Simulation summary

When Rb$_{2}$K$_{2}$CsF$_{5}$ (space group C2/m) (-1% uniaxial strain along [001]) is calculated with PET-OMat-S (machine-learned potential), the volume is 23 Å³/atom.
We ran DFT-PBEsol on NiSiO$_{3}$ (space group R-3) (on the lattice of NiGeO3) and found that its largest spin moment on one atom is 1.584 μB.
When Cr$_{4}$MnCaSe$_{8}$ (space group F-43m) (+1% uniaxial strain along [111]) is calculated with PET-OMat-S (machine-learned potential) (remark: without LO-TO splitting), the highest zone-center phonon frequency is 271 cm-1.
When SnCaSe$_{2}$ (space group R-3m) is calculated with DFT-PBEsol, the formation energy is -1.2 eV/atom.